## SiMe4 adsorbed on bare MgO(100), coverage 0.71 per nm², intact
r2SCAN+rVV10 results
remark: not checked against measurements
adsorption energy (negative if bound): -0.42 eV

## amorphous In-Zn oxide (In:Zn = 5:1), In atom (bonded to 5 O at 2.05 to 2.29 Å), defect-free, quenched sample 3
HSE06 on r2SCAN geometries results
remark: such values missed their lab check, which had only other elements; a learned potential made the glass
quadrupole coupling C_Q of ¹¹⁵In: -173 MHz

## RuAl(110) bearing 9.0 F per nm² on the terrace, etch step *RuF4 + *F → RuF5(g) (the Ru is an adatom, and takes F from the terrace), 1.00 nm² cell
r2SCAN+rVV10 results
remark: not checked against measurements; includes a rearrangement of the surface; its electronic state is in doubt; other bonds change too; r2SCAN+rVV10's magnetism here may be an artefact; the open-shell product is less sure
desorption energy of the gaseous product: 6.26 eV

## m-ZrO₂, complex of a scandium dopant on a zirconium site and a tantalum dopant on a zirconium site (Sc_Zr–Ta_Zr), charge -1, spin 1/2, about C1 symmetry, nucleus: O with 1 Zr at 2.02 Å, 1 Ta at 2.03 Å and 1 Sc at 2.17 Å, 2.03 Å from the atom with the most spin
hybrid DFT (HSE06) results
principal ¹⁷O hyperfine value (smallest in size): -0.48 MHz
principal ¹⁷O hyperfine value (middle in size): 7.47 MHz
principal ¹⁷O hyperfine value (largest in size): 8.20 MHz
core-polarization part of the isotropic ¹⁷O hyperfine coupling: 0.11 MHz